Simulation summary

Task: estimate the MACE-MPA-0 (machine-learned potential) result for Pd2ZrLaGe2 (#164) (remark: without LO-TO splitting).
Answer: highest zone-center phonon 200 cm⁻¹

Task: estimate the PBEsol+DMFT result for WNiS4 (#13).
Answer: largest lasting moment of a d shell in the paramagnet 0.144 μB, largest instantaneous moment of a d shell 0.989 μB and mass enhancement of the quasiparticles 1.141

Q: What does HSE06 hybrid DFT give for Mn2MoN (R3m) (+1% biaxial strain in the (11-20) plane)?
A: The magnetic moment is 1.28 μB per atom.

Q: What does rVV10 give for Ag2GeS3 (#8) (remark: doubtful: it includes the strain energy of another functional's geometry)?
A: The energy relative to the Imm2 order is 92.74 meV/atom.

Task: estimate the DFT-LDA result for ReNiSn (F-43m).
Answer: magnetic moment 0.43 μB per atom

Task: estimate the HSE06 hybrid DFT result for LaAlS3 (R-3c) (-3% uniaxial strain along [1-100]).
Answer: mean transverse strain 1.501 %

Task: estimate the MVS result for LiNaFr2S2 (#115).
Answer: hole mass (harmonic mean over directions) 1.410 m_e

Task: estimate the DFT (PBEsol) result for YNa2SbO4 (#10).
Answer: mean distance from the Sb site to its 6 nearest neighbours 2.332 Å

Task: estimate the r2SCAN meta-GGA result for Zr5Tl (Cmmm) (+1.6% biaxial strain in the (010) plane).
Answer: longest distance from Zr to its first shell of neighbours 3.216 Å and strain normal to the (010) plane -2.174 %

Q: What does PET-MAD-S 1.6 (machine-learned potential) give for BiAu3Te4 (#139)?
A: The formation energy is 0.03 eV per atom.

Q: What does HSE12s give for C15H7Cl2N4O2 (#14) (at a pressure of 0.5 GPa)?
A: The calculated smallest direct gap is 0.485 eV and the hole mass (harmonic mean over directions) is 0.993 m_e.

Q: What does SevenNet-l3i5 (machine-learned potential) give for SnZrCa2O6 (#6)?
A: The formation energy is -2.62 eV per atom.